## MgZr<sub>7</sub>Al<sub>6</sub> (No. 187)
r2SCAN meta-GGA results
bulk modulus K: 106 GPa

## La<sub>3</sub>Co<sub>4</sub>Si<sub>2</sub>B<sub>2</sub>Br (No. 123)
r2SCAN meta-GGA results
G-modulus: 39 GPa
Young's modulus: 100 GPa